Calculated properties

compound & space group & case & observed & method & remark & result \\
\hline
rhombohedral tetraindium tritelluride & R-3m, no. 166 & neutral V(In) center (next to 6 Te), indium-rich, 28 atoms/cell & - & DFT (r2SCAN) & doubtful & defect formation energy 0.22 eV \\
tetragonal Fe3MnPtNi intermetallic & P4mm, no. 99 & (110) surface plane, film 7.2 angstroms in thickness & - & DFT-LDA & doubtful & density of states within about 0.2 eV of the Fermi level 1.391 states/eV per atom; spin polarisation near the Fermi level -23.63 %; largest spin moment on one atom 2.954 μB \\
orthorhombic tungsten vanadium oxide (WVO4) & Cmmm, no. 65 & (100) surface plane, film 13.3 angstroms in thickness & - & DFT (PBE) & - & surface energy 0.81 J/m2 \\
orthorhombic vanadium cobalt silicide (VCoSi) & Pnma, no. 62 & (100) surface plane, film 8.8 angstroms in thickness & - & MS2 & doubtful: it includes the strain energy of another functional's geometry & surface energy 3.44 J/m2 \\
rhombohedral magnesium cadmium zinc oxide (Mg2CdZnO4) & R3m, no. 160 & (11-20) surface plane, film 4.7 angstroms in thickness & - & DFT (PBE) & - & mean distance to the nearest neighbour 1.960 Å; distance between the film's outermost nuclei 3.739 Å; shortest distance between two atoms 1.816 Å \\
triclinic lithium titanium phosphide (Li5TiP3) & P-1, no. 2 & neutral Li(Ti) center, 36-atom supercell, referenced to the pure elements & - & DFT (PBEsol) & - & defect formation energy 3.45 eV \\
rhombohedral yttria & R-3c, no. 167 & (0001) surface plane, film 14.9 angstroms in thickness & Y2O3 (Ia-3): electron affinity 1.84 eV & DFT (PBEsol) & - & electron affinity 1.09 eV \\
tetragonal strontium hafnium zirconium oxide (Sr2HfZrO6) & P4/mmm, no. 123 & - & - & revPBE & - & theoretical band gap 3.47 eV \\
C14 ZrAl2 & P63/mmc & Zn substituting for Al (site 1 of 2), 1 in 24 & - & DFT (PBEsol) & - & density of states within about 0.4 eV of the Fermi level 0.407 states/eV per atom \\
orthorhombic ordered W0.5Mo0.5Si2 & Cmmm, no. 65 & (010) surface plane, film 11.8 angstroms in thickness & - & DFT (PBE) & - & mean distance to the nearest neighbour 2.563 Å; distance between the film's outermost nuclei 10.30 Å; shortest distance between two atoms 2.518 Å \\
monoclinic SnGeSeS3 & Pm, no. 6 & - & - & DFT-LDA & - & volume 21.2 Å³/atom \\
Ni12AlGaSi2 & I4/mmm & - & - & DFT (PBEsol) & doubtful: it includes the strain energy of another functional's geometry & energy of mixing from Ni6GaSi and Ni6AlSi in the P4/mmm structure 1.128 meV/atom \\